Simulation summary

Compound; Case; Theory; Remark; C_Q(¹⁷O) [MHz]
amorphous InGaZnO4 (cooled at 270 K/ps); "O atom (bonded to 1 Ga and 3 Zn; 3.03 Å from the defect) at an O vacancy holding two H (charge +2; as one H on metal and a hydroxyl; the missing O was bonded to 1 In, 1 Ga and 2 Zn; nearest metals Ga at 1.8 Å, In at 2.1 Å, Zn at 2.4 Å, Zn at 2.5 Å and In at 3.5 Å)"; LAK on r2SCAN geometries; "such values missed their lab check; a learned potential made the glass; the sign means little, as η is near 1"; 2.57